Formula; Symmetry; Theory; Result
rhombohedral discandium carbide (Sc2C); R-3m, #166; r2SCAN; "calculated density 3.18 g/cc; cohesive energy E_c 5.80 eV per atom; total density of states (TDOS) at E_F 0.544 per eV per atom"
rhombohedral Si2O3Cl2; R-3, #148; HSE06; calculated E_g 7.46 eV
rhombohedral Ge3Ir2S3; R-3, #148; r2SCAN; formation energy from the elements -0.49 eV per atom
tetragonal Nd5CdTe4; I4/m, #87; r2SCAN+rVV10; "calculated density 7.07 g/cc; energy relative to competing phases 2 meV per atom; total density of states (TDOS) at E_F 0.39 per eV per atom"